DFT results

Q: What does MVS give for a Sc4GeTe4(1 1 0) slab (No. 12) (15.1 Å thin film)?
A: The VBM depth below vacuum is 4.8 eV.

Task: estimate the EV93 result for a Ti2Y2O5S2(1 0 1) slab (No. 139) (11.1 Å thin film).
Answer: VBM depth below vacuum 4.5 eV

Q: What does MS1 give for an Ag2TeS2Se(0 1 0) slab (No. 36) (4.2 Å thin film)?
A: The VBM depth below vacuum is 5.1 eV.

Task: estimate the HISS result for a SnCsS3(1 1 0) slab (No. 2) (7.2 Å thin film).
Answer: VBM depth below vacuum 6.1 eV

Q: What does GGA-PBEsol give for a CuLaBaS3(0 1 0) slab (No. 11) (4.1 Å thin film)?
A: The VBM depth below vacuum is 4.2 eV.

Q: What does HSE12 give for a two-dimensional structure of GaIn5TeSe5 (remark: doubtful)?
A: The VBM depth below vacuum is 6.4 eV.

Task: estimate the DFT-LDA result for a two-dimensional structure of AgScP2Se6.
Answer: VBM depth below vacuum 5.9 eV

Q: What does TM give for a WYN3(1 0 0) slab (No. 40) (5.6 Å thin film)?
A: The VBM depth below vacuum is 4.3 eV.

Q: What does r²SCAN give for the neutral point defect Pb_Br (next to 3 Pb) in a sheet of Pb2CaBr6 (supercell of 27 atoms) (remark: doubtful)?
A: The VBM depth below vacuum is 5.5 eV.

Task: estimate the HSEsol result for a CaRb2Cl2I2(1 0 0) slab (No. 139) (8.0 Å thin film).
Answer: VBM depth below vacuum 6.0 eV

Task: estimate the r²SCAN result for a ZnHgSSe(11-20) slab (No. 160) (8.1 Å thin film).
Answer: VBM depth below vacuum 5.9 eV

Q: What does HSE give for the (001) surface of ScBiO3 (P21/c) (15.0 Å film)?
A: The VBM depth below vacuum is 6.1 eV.

Q: What does MS0 give for a Zn2SrCs2Se4(0 1 0) slab (No. 12) (4.2 Å thin film)?
A: The VBM depth below vacuum is 4.5 eV.

Task: estimate the r2SCAN+rVV10 result for a two-dimensional structure of HgPH3 (No. 11) (thickness of 3 layers).
Answer: VBM depth below vacuum 4.9 eV

Task: estimate the HSE result for a CrCsSe2(11-20) slab (No. 166) (9.6 Å thin film).
Answer: VBM depth below vacuum 3.6 eV

Q: What does HSE give for a Bi2Pb2RbCs(0 1 0) slab (No. 44) (7.0 Å thin film)?
A: The VBM depth below vacuum is 3.7 eV.

Q: What does HSE give for a HgCd2Te3(1 1 0) slab (No. 36) (13.8 Å thin film)?
A: The VBM depth below vacuum is 5.7 eV.

Q: What does AM05 give for the (001) surface of GeTe2 (C2/c) (17.2 Å film)?
A: The VBM depth below vacuum is 5.2 eV.

Q: What does HSE give for a ZnCd2S2Te(11-20) slab (No. 156) (6.2 Å thin film)?
A: The VBM depth below vacuum is 6.0 eV.

Task: estimate the HISS result for the point defect As_S (next to 1 Mo and 2 W) in a sheet of MoWS2Te2 (1 of 12 replaced) (remark: doubtful: the run may have ended in a false, metastable or unconverged electronic or spin state).
Answer: VBM depth below vacuum 4.9 eV

Task: estimate the HSE result for a Sn2BaTe3(1 1 0) slab (No. 26) (12.3 Å thin film).
Answer: VBM depth below vacuum 5.0 eV

Q: What does GGA-PBEsol give for the (010) surface of AgAlTe2 (Pmn21) (8.8 Å film)?
A: The VBM depth below vacuum is 4.8 eV.

Q: What does rVV10 give for a sheet of CdI2-type VBr2 (P-3m1) (4 layers) (remark: not the ground state)?
A: The VBM depth below vacuum is 4.7 eV.

Task: estimate the r²SCAN result for a SnCdO3(0 1 0) slab (No. 11) (9.8 Å thin film).
Answer: VBM depth below vacuum 6.2 eV

Task: estimate the r²SCAN result for a neutral Hf vacancy in a sheet of Hf2SnS6 (36-atom cell).
Answer: VBM depth below vacuum 6.7 eV

Task: estimate the r2SCAN+D3(BJ) result for a two-dimensional structure of ordered SnS0.4Se1.6 (No. 12) (1 layer thick).
Answer: VBM depth below vacuum 6.4 eV

Task: estimate the GGA-PBEsol result for a ZrMgN2(0 0 1) slab (No. 62) (11.1 Å thin film).
Answer: VBM depth below vacuum 3.7 eV

Q: What does GGA-PBEsol give for the (001) surface of Rb2CuCl2Br2 (Cmce) (3.6 Å film)?
A: The VBM depth below vacuum is 5.6 eV.

Q: What does GGA-PBEsol give for a Cd2RaAs2(11-20) slab (No. 164) (9.1 Å thin film)?
A: The VBM depth below vacuum is 3.8 eV.

Task: estimate the HSE06@PBE result for the (001) surface of GeSiO4 (P-421m) (5.6 Å film).
Answer: VBM depth below vacuum 9.4 eV

Q: What does HSE give for a Sn2Sr5(0 0 1) slab (No. 15) (8.4 Å thin film) (remark: doubtful: this k-mesh is coarse for a metal)?
A: The VBM depth below vacuum is 3.0 eV.

Task: estimate the TM result for a TlCNS(0 1 0) slab (No. 57) (6.7 Å thin film).
Answer: VBM depth below vacuum 5.9 eV